Calculated properties

## TiN(111), with a full layer of NH in the places of the next N, N atom (in C7H13N2Ti; bonded to 2 H and Ti; accepting an H bond from N, donating an H bond to N) of the adsorbed product of the step N-Ti(C5H5)(NMe2)2* + NH3 → N-Ti(C5H5)(NH2)(NMe2)* + HNMe2 (earlier: TiCp(NMe2)3 binds at N-H and loses NMe2 as HNMe2), coverage 1.08 per nm²
RPBE ΔSCF on r2SCAN+rVV10 geometries results
remark: not checked against measurements; an idealized termination; the product may have lower forms; the hole is probably overscreened in this small cell
core-level N 1s binding-energy shift (relative to N bonded to 3 H in gaseous NH3, after adding the adsorbate-free surface's work function): -5.03 eV

## α-Ga$_2$O$_3$ (R-3c) with Sn at 3.12% of the Ga positions and a dopant density of 1.3 × 10²¹ /cm³, periodic neutral impurities, r2SCAN lattice of the undoped host, spin-orbit coupling neglected
TASK on r2SCAN geometries results
remark: the same calculation in HSE06 missed its lab check
optical effective mass (undoped host with as many electrons in rigid bands): 0.447 m_e
unscreened plasma energy (undoped host with as many electrons in rigid bands): 2.00 eV

## clean germanium (001) surface with a 2×1 reconstruction, reaction GeH3Cl(g) → GeH3* + Cl* (dissociative adsorption; the two halves go to facing atoms of two dimer rows) at whichever two nearby dimer atoms give the lowest path (bare Ge and bare Ge), 2.56 nm² surface cell
r2SCAN+rVV10 results
zero-point correction to the adsorption energy before reaction: 0.02 eV
zero-point correction to the reaction energy (from the separated reactants to the product): 0.01 eV

## gaseous SnO, name: tin monoxide
binary-encounter-Bethe (BEB) theory on Hartree-Fock orbitals with an ωB97M-V threshold results
remark: not checked against measurements; its ionization threshold is unsure
electron-impact ionization rate coefficient (Maxwellian electrons, kT = 2 eV): 2.8e-16 m³/s
electron-impact ionization rate coefficient (Maxwellian electrons, kT = 3 eV): 2e-15 m³/s